Calculated properties

| Crystal | Symmetry | Theory | Result |
|---|---|---|---|
| MgCr<sub>3</sub>O(PO<sub>4</sub>)<sub>3</sub> | P2<sub>1</sub>/m, #11 | r2SCAN+U | 3d orbital population per Cr atom (occupied states) 4.0; barycentre of the filled part of the Cr 3d band referenced to the valence band edge E<sub>v</sub> -2.96 eV; 3p orbital population per P atom (occupied states) 1.0; barycentre of the filled part of the P 3p band referenced to the valence band edge E<sub>v</sub> -6.92 eV; 2p orbital population per O atom (occupied states) 5.1; barycentre of the filled part of the O 2p band referenced to the valence band edge E<sub>v</sub> -4.64 eV |
| Rh-Ti-Al compound Rh<sub>2</sub>TiAl | I4/mmm, #139 | r²SCAN | 4d orbital population per Rh atom (occupied states) 8.4; centre of gravity of the occupied Rh 4d states with respect to the Fermi energy -3.45 eV; 3d orbital population per Ti atom (occupied states) 2.7; centre of gravity of the occupied Ti 3d states with respect to the Fermi energy -3.05 eV; 3p orbital population per Al atom (occupied states) 2.3; centre of gravity of the occupied Al 3p states with respect to the Fermi energy -3.95 eV |
| PdMo<sub>6</sub>Te<sub>6</sub> (palladium molybdenum telluride) | C2, #5 | r2SCAN+rVV10 | 5p orbital population per Te atom (occupied states) 4.2; centre of gravity of the occupied Te 5p states with respect to the Fermi energy -3.05 eV |
| YF<sub>3</sub> (yttrium fluoride) | Pm-3m, #221 | r²SCAN | 4d orbital population per Y atom (occupied states) 0.9; barycentre of the filled part of the Y 4d band referenced to the valence band edge E<sub>v</sub> -1.47 eV; 2p orbital population per F atom (occupied states) 5.6; barycentre of the filled part of the F 2p band referenced to the valence band edge E<sub>v</sub> -0.86 eV |
| LiLaGe (lithium lanthanum germanide) | P-62m, #189 | r²SCAN | 4p orbital population per Ge atom (occupied states) 3.4; centre of gravity of the occupied Ge 4p states with respect to the Fermi energy -1.28 eV |
| K<sub>4</sub>InNp<sub>3</sub>Se<sub>8</sub> (potassium indium neptunium selenide) | R-3m, #166 | r2SCAN+rVV10 | 3p orbital population per K atom (occupied states) 6.0; centre of gravity of the occupied K 3p states with respect to the Fermi energy -14.30 eV; 5s orbital population per In atom (occupied states) 1.0; centre of gravity of the occupied In 5s states with respect to the Fermi energy -6.04 eV; 5p orbital population per In atom (occupied states) 1.5; 6d orbital population per Np atom (occupied states) 1.9 |
| Sc<sub>2</sub>ZrN<sub>2</sub> (scandium zirconium nitride) | Immm, #71 | r²SCAN | 3d orbital population per Sc atom (occupied states) 1.6; centre of gravity of the occupied Sc 3d states with respect to the Fermi energy -2.59 eV; 4d orbital population per Zr atom (occupied states) 2.7; centre of gravity of the occupied Zr 4d states with respect to the Fermi energy -2.44 eV; 2p orbital population per N atom (occupied states) 4.2; centre of gravity of the occupied N 2p states with respect to the Fermi energy -4.30 eV |
| Co-Pt compound Co<sub>3</sub>Pt<sub>5</sub> | P4/mmm, #123 | r²SCAN | 3d orbital population per Co atom (occupied states) 7.6; centre of gravity of the occupied Co 3d states with respect to the Fermi energy -2.85 eV; 5d orbital population per Pt atom (occupied states) 9.0; centre of gravity of the occupied Pt 5d states with respect to the Fermi energy -3.58 eV |
| SrLaIn6 | Pmm2 | r²SCAN | 5p orbital population per In atom (occupied states) 2.0; centre of gravity of the occupied In 5p states with respect to the Fermi energy -2.81 eV |
| NaBaSbS<sub>3</sub> | P2<sub>1</sub>/c, #14 | r2SCAN+rVV10 | 5p orbital population per Ba atom (occupied states) 6.0; barycentre of the filled part of the Ba 5p band referenced to the valence band edge E<sub>v</sub> -11.92 eV; 5s orbital population per Sb atom (occupied states) 1.7; barycentre of the filled part of the Sb 5s band referenced to the valence band edge E<sub>v</sub> -8.44 eV; 5p orbital population per Sb atom (occupied states) 2.6; 3p orbital population per S atom (occupied states) 5.0 |
| Mg-In-Sn compound Mg<sub>2</sub>InSn<sub>2</sub> | P4/mbm, #127 | r²SCAN | 5s orbital population per In atom (occupied states) 1.6; centre of gravity of the occupied In 5s states with respect to the Fermi energy -4.36 eV; 5p orbital population per In atom (occupied states) 1.7; centre of gravity of the occupied In 5p states with respect to the Fermi energy -3.48 eV; 5s orbital population per Sn atom (occupied states) 1.7; centre of gravity of the occupied Sn 5s states with respect to the Fermi energy -7.12 eV |
| C12H8F2N2 | P21/c | r2SCAN+rVV10 | 2p orbital population per C atom (occupied states) 2.7; barycentre of the filled part of the C 2p band referenced to the valence band edge E<sub>v</sub> -5.05 eV; 1s orbital population per H atom (occupied states) 0.7; barycentre of the filled part of the H 1s band referenced to the valence band edge E<sub>v</sub> -6.09 eV; 2p orbital population per N atom (occupied states) 3.2; barycentre of the filled part of the N 2p band referenced to the valence band edge E<sub>v</sub> -4.12 eV |
| Li2SnTeO6 | Pnn2 | r²SCAN | 5p orbital population per Te atom (occupied states) 1.3; barycentre of the filled part of the Te 5p band referenced to the valence band edge E<sub>v</sub> -5.14 eV; 2p orbital population per O atom (occupied states) 5.1; barycentre of the filled part of the O 2p band referenced to the valence band edge E<sub>v</sub> -2.27 eV |
| Cu<sub>4</sub>Mg<sub>2</sub>V<sub>6</sub>O<sub>21</sub> (copper magnesium vanadium oxide) | P1, #1 | r2SCAN+U | 3d orbital population per Cu atom (occupied states) 9.1; barycentre of the filled part of the Cu 3d band referenced to the valence band edge E<sub>v</sub> -3.20 eV; 3d orbital population per V atom (occupied states) 2.9; barycentre of the filled part of the V 3d band referenced to the valence band edge E<sub>v</sub> -3.46 eV; 2p orbital population per O atom (occupied states) 4.9; barycentre of the filled part of the O 2p band referenced to the valence band edge E<sub>v</sub> -2.58 eV |
| Hf-Co compound Hf<sub>3</sub>Co<sub>2</sub> | Immm, #71 | r²SCAN | 5d orbital population per Hf atom (occupied states) 3.1; centre of gravity of the occupied Hf 5d states with respect to the Fermi energy -2.22 eV; 3d orbital population per Co atom (occupied states) 7.9; centre of gravity of the occupied Co 3d states with respect to the Fermi energy -2.00 eV |
| Y-Sc-Ru compound Y<sub>5</sub>ScRu<sub>6</sub> | Immm, #71 | r²SCAN | 4d orbital population per Y atom (occupied states) 2.1; centre of gravity of the occupied Y 4d states with respect to the Fermi energy -1.83 eV; 3d orbital population per Sc atom (occupied states) 1.7; centre of gravity of the occupied Sc 3d states with respect to the Fermi energy -1.58 eV; 4d orbital population per Ru atom (occupied states) 7.5; centre of gravity of the occupied Ru 4d states with respect to the Fermi energy -1.43 eV |
| YNiSiN | P4/nmm | r²SCAN | 4d orbital population per Y atom (occupied states) 1.7; centre of gravity of the occupied Y 4d states with respect to the Fermi energy -3.76 eV; 3d orbital population per Ni atom (occupied states) 8.9; centre of gravity of the occupied Ni 3d states with respect to the Fermi energy -2.78 eV; 3p orbital population per Si atom (occupied states) 2.6; centre of gravity of the occupied Si 3p states with respect to the Fermi energy -4.47 eV |
| Ta-W-Fe compound Ta<sub>14</sub>WFe | Cmmm, #65 | r²SCAN | 5d orbital population per Ta atom (occupied states) 4.0; centre of gravity of the occupied Ta 5d states with respect to the Fermi energy -1.85 eV; 5d orbital population per W atom (occupied states) 5.1; centre of gravity of the occupied W 5d states with respect to the Fermi energy -2.04 eV; 3d orbital population per Fe atom (occupied states) 6.7; centre of gravity of the occupied Fe 3d states with respect to the Fermi energy -2.03 eV |
| FeNi6Rh2 | C2/m | r²SCAN | 3d orbital population per Fe atom (occupied states) 6.5; centre of gravity of the occupied Fe 3d states with respect to the Fermi energy -3.47 eV; 3d orbital population per Ni atom (occupied states) 8.8; centre of gravity of the occupied Ni 3d states with respect to the Fermi energy -2.23 eV; 4d orbital population per Rh atom (occupied states) 8.4; centre of gravity of the occupied Rh 4d states with respect to the Fermi energy -3.00 eV |
| Ti-Rh-Ga compound TiRhGa | P6<sub>3</sub>/mmc, #194 | r²SCAN | 3d orbital population per Ti atom (occupied states) 2.8; centre of gravity of the occupied Ti 3d states with respect to the Fermi energy -1.90 eV; 4d orbital population per Rh atom (occupied states) 8.4; centre of gravity of the occupied Rh 4d states with respect to the Fermi energy -2.91 eV; 4s orbital population per Ga atom (occupied states) 1.1; centre of gravity of the occupied Ga 4s states with respect to the Fermi energy -7.42 eV |
| Cs3SrNp2O9 | P3m1 | r2SCAN+U | 2p orbital population per O atom (occupied states) 4.7; barycentre of the filled part of the O 2p band referenced to the valence band edge E<sub>v</sub> -1.67 eV |
| MgFe<sub>2</sub>B<sub>4</sub> (magnesium iron boride) | Immm, #71 | r²SCAN | 3d orbital population per Fe atom (occupied states) 6.7; centre of gravity of the occupied Fe 3d states with respect to the Fermi energy -3.13 eV; 2p orbital population per B atom (occupied states) 2.8; centre of gravity of the occupied B 2p states with respect to the Fermi energy -4.98 eV |
| CuNiRhO<sub>4</sub> (copper nickel rhodium oxide) | Imma, #74 | r2SCAN+U | 3d orbital population per Cu atom (occupied states) 9.3; centre of gravity of the occupied Cu 3d states with respect to the Fermi energy -3.47 eV; 3d orbital population per Ni atom (occupied states) 8.2; centre of gravity of the occupied Ni 3d states with respect to the Fermi energy -3.38 eV; 4d orbital population per Rh atom (occupied states) 7.0; centre of gravity of the occupied Rh 4d states with respect to the Fermi energy -3.15 eV |
| BaLaON | Pmc2<sub>1</sub>, #26 | r²SCAN | 5p orbital population per Ba atom (occupied states) 5.9; barycentre of the filled part of the Ba 5p band referenced to the valence band edge E<sub>v</sub> -12.24 eV; 5d orbital population per La atom (occupied states) 1.6; barycentre of the filled part of the La 5d band referenced to the valence band edge E<sub>v</sub> -1.85 eV; 4f orbital population per La atom (occupied states) 0.2; barycentre of the filled part of the La 4f band referenced to the valence band edge E<sub>v</sub> -1.50 eV |